DFT results

Compound	Symmetry	Case	Method	Result
Al₂In₄Sb₃As₃	P-4m2, tetragonal	+2.4% (001) biaxial strain, out-of-plane dimension fixed	TASK	median of the optical transition energies 4.155 eV
RuNb₁₁	Immm, orthorhombic	-3% [010] uniaxial strain	r²SCAN	distance from niobium to the furthest atom in its first coordination sphere 3.372 Å; average transverse strain 1.078 %